DFT results

According to DFT (LDA), Nb₂TiVO₈ (No. 8) (-0.75% uniaxial strain along [001]) has a volume per atom of 12.2 Å^3/atom.
At the DFT-r2SCAN level, NaFeF₃ (No. 63) (remark: doubtful: it includes the strain energy of another functional's geometry) shows a formation energy per atom of -2.63 eV/atom.
At the PET-OMat-S (machine-learned potential) level, W3MoGe2Si6 (C2/m) (-3% biaxial strain in the (100) plane) shows an E_strain of 37.68 meV per atom and an avg. in-plane stress (+ = tension) of -15.31 GPa.
According to rigid-ion Morse (force field), ordered Mg₀.₂Zn₀.₈O (No. 12) (+2.25% uniaxial strain along [001]) has an E_strain of 4.265 meV per atom and an axial stress under uniaxial loading (tensile positive) of 6.711 GPa.
At the PBEsol+D3(BJ) level, InGa₂AlO₆ (No. 146) (remark: doubtful: it includes the strain energy of another functional's geometry) shows a formation energy per atom of -2.16 eV/atom.
According to EAM (force field), γ-TiCu (No. 129) (+1% biaxial strain in the (100) plane, other dimensions held) has an E_strain of 2.029 meV per atom and an avg. in-plane stress (+ = tension) of 2.124 GPa.
At the DFT-PBE level, AuCu₂AsSe₃S (No. 8) (+3% uniaxial strain along [001]) shows a mean lateral strain ε_lat of -1.164 %.
At the PBE+U level, EuPtCu12 (Fm-3c) shows a lattice constant a of 11.77 Å.